The solute Mn on the (111) surface of Rh (Fm-3m) (unreconstructed, with the B step (close-packed, with a triangular microfacet), on the vicinal (332) surface with terraces 12.3 Å wide, one Mn per 8.0 Å of step, with Mn in place of a top-layer Rh atom at the step's foot) was studied in RPBE on rescaled PBEsol geometries, where its Mn magnetic moment equals 3.4 μB.